formula	space group	system	method	remark	result
Ba2Au2Al6Si3	No. 107	-	r2SCAN meta-GGA	-	E_f -0.44 eV/atom
ZnBeCl4	No. 82	-	r2SCAN meta-GGA	-	max. thickness-shear k² 2.3 %; highest e31,f of a substrate-clamped film 0.16 C m⁻²; maximum energy harvesting figure of merit e31,f²/ε 0.5 GPa
KGa5Sn8O16	I-4	gap: G0W0, wavelength: 589, thickness: 500	r2SCAN meta-GGA	-	calculated EP at the smallest direct gap 1.09 eV
PbFCl-type BaHBr	-	-	time-dependent LDA	-	energy of the dominant peak in the electron energy-loss spectrum from time-dependent DFT 23.9 eV
Pd3SnH	Pm-3m	-	r2SCAN meta-GGA	-	cell volume per atom 13.3 Å3/atom
LiReAl2	I4/mmm	-	r2SCAN meta-GGA	-	magnetic moment per atom 0.00 μB per atom
SrRh2P4	No. 139	-	r2SCAN meta-GGA	-	ω_max(Γ) without LO-TO splitting 531 cm⁻¹; frequency of the lowest-lying optical mode 85 cm⁻¹; ν(Sr) for oscillation in unison with its own images 104 cm⁻¹
Lu2NiBeB8	No. 38	-	DFT (PBEsol)	-	full-QHA αV/3 at 300 K (PBEsol) 7.9 ppm/K; magnitude ratio of negative to positive mode contributions to the CTE at 300 K (PBEsol) 0.0 %
cubic double perovskite Sr2ZnWO6	-	-	r²SCAN+rVV10	-	magnetic moment per atom 0.00 μB per atom
LiCdInS2	No. 156	-	PBEsol, of the electrons alone, at long wavelengths	-	n 2.496; n_max − n_min 0.122
AgAuF4	No. 140	-	DD-r²SCANH with spin-orbit coupling	-	calculated band-gap energy 3.22 eV
RaAg2	Fd-3m	-	r2SCAN meta-GGA	-	E_f -0.06 eV/atom
SnNb2S4	No. 166	-	r²SCAN with the coupling to phonons	-	linear specific heat coefficient at the r2SCAN level 19.43 mJ/(mol K²)
LiNd3SiSe4S3	No. 173	-	HSE06 hybrid DFT	4f levels left out	calculated band-gap energy 3.11 eV
Ta3Co2Ru4B6	No. 1	-	r2SCAN meta-GGA	-	maximum local moment m_max 0.17 μ_B; Js 0.03 T; absolute spin polarisation at the Fermi level 20 %; energy of the lowest non-ferromagnetic order relative to the ferromagnetic state 1 meV per magnetic atom
Sr3Sc2O5I2	No. 63	-	DD-r²SCANH with spin-orbit coupling	-	offset of the lowest direct gap above the band gap computed with DD-r²SCANH 0.00 eV
CsLuCl3	No. 194	-	r²SCAN+rVV10	-	minimum ħω_p over polarizations 1.23 eV; solar absorption efficiency of a flat surface 71 %; plasmonic quality factor −ε1/ε2 at 633 nm 0.00; 633 nm reflectivity 34 %
Ba2SrSn2O7	I4/mmm	-	HSE06 hybrid DFT	-	calculated band-gap energy 3.81 eV
Ag2PbZnS4	No. 82	-	r²SCAN+rVV10	-	density 5.48 g/cm3; signed distance to the hull of all other phases (positive above) 111 meV/atom; cohesion energy 3.28 eV/atom
Ba2Cd3Sb4	No. 21	-	r2SCAN meta-GGA	-	solar absorption efficiency of a flat surface 56 %; plasmonic quality factor −ε1/ε2 at 555 nm 0.00; 555 nm reflectivity 44 %; luminous transmittance in daylight (10 nm film) 27 %; polarization contrast in reflectance at 555 nm 10 points
PbHfO3	R3c	-	r2SCAN meta-GGA	-	density 10.11 g/cm3; cohesion energy 6.30 eV/atom
BiI2Cl	No. 71	-	r²SCAN+D4	-	cell volume per atom 39.8 Å3/atom
Ta2Pt3S8	No. 55	-	r2SCAN meta-GGA	-	cell volume per atom 20.7 Å3/atom
NdZnSbO	No. 129	-	HSE06 hybrid DFT	-	cell volume per atom 20.9 Å3/atom